Calculated properties

With r²SCAN, we obtain for Ni$_{4}$CuAl$_{3}$ in No. 123 a resistivity–mean free path product along the worst axis of 10.2 ×10⁻¹⁶ Ω m².
With r²SCAN, we obtain for V$_{2}$NiPd$_{6}$ in No. 69 a resistivity–mean free path product along the worst axis of 15.2 ×10⁻¹⁶ Ω m² and a current spin polarization of -32 %.